Simulation summary

r2SCAN meta-GGA gives a dilute solid solution of tin in MoRu$_3$ (P$\bar{6}$m2) (remark: it replaces Ru) a dissolution energy at saturation of 0.39 eV and a relaxation volume ΔV$_{rel}$ of 5.9 Å³ per solute atom. r²SCAN+rVV10 gives the random-alloy phase of InP$_{0.933}$N$_{0.067}$ (P6$_3$mc) a formation energy of -0.31 eV atom⁻¹. r2SCAN meta-GGA predicts that the (210) surface plane of orthorhombic BaCu$_2$S$_2$ (terminated by Cu over Cu and Ba) has a surface energy of 0.52 J/m^2. r2SCAN meta-GGA predicts that the (100) surface of Hf2Zr2C3 (C2/m) (ending in half a plane of C over HfZr) has a Δz of surface C (positive away from the slab center) of -0.30 Å. r²SCAN with HSE06 band edges gives an O dopant on a Sb site in Li$_3$HoSb$_2$ (P$\bar{3}$m1) (growth conditions most conducive to defect formation) a defect formation energy ΔH$_D$,q (q = +1, E$_F$ = E$_V$) of 2.23 eV, a defect formation energy ΔH$_D$,q (q = 0, E$_F$ = E$_V$) of 2.30 eV and a defect formation energy ΔH$_D$,q (q = -1, E$_F$ = E$_V$) of 2.78 eV. HSE06 hybrid DFT gives the complex formed by a F dopant on an O site and a Ga dopant on a Zr site in m-zirconium(IV) oxide (remark: the host may rearrange around F_O–Ga_Zr(+2); the host may rearrange around Ga_Zr(+2)) an E$_b$ (Fermi level at the host's own trapped hole's level, positive = bound) of -0.03 eV. r2SCAN meta-GGA gives a dilute solid solution of iron in Ti$_6$Ni$_{16}$Si$_7$ G-phase (remark: it replaces Ti; with a chemical potential of -1.59 eV for the replaced atom) a dissolution energy from the elemental solute of 0.35 eV. r²SCAN+rVV10 gives BiInS2 (P3m1) a monolayer thickness t (top to bottom atomic plane) of 5.04 Å, a relaxation strain of the exfoliated layer of -0.2 %, a layer-to-layer distance in the crystal of 8.61 Å and a min. interlayer contact length of 3.54 Å. r²SCAN+U predicts that the (110) surface plane of CrTiWO$_6$ (P4$_2$nm) (terminated by O (out of 3 O) over 2 O (out of 3 O) and Cr$_2$Ti$_2$W$_2$O$_6$, from the bulk band edges) has an electron affinity χ of 5.24 eV. r2SCAN meta-GGA gives the (0001) surface plane of Ca$_4$Ag$_3$Bi (R$\bar{3}$m) (terminated by a half layer of Ag over Ca) an average surface energy of 0.66 J/m^2 and a mean tensile surface stress averaged over in-plane directions of 0.8 N/m. r²SCAN with HSE06 band edges predicts that a N dopant on an O site in YCuOSe (P4/nmm) (growth conditions most conducive to defect formation) has a formation energy (E$_F$ = E$_g$/2) of 1.64 eV. HSE06 hybrid DFT predicts that the (101) surface plane of EuCuTeF (P4/nmm) (terminated by Te over CuF, from the bulk band edges) has a valence band maximum below the vacuum level of 4.85 eV.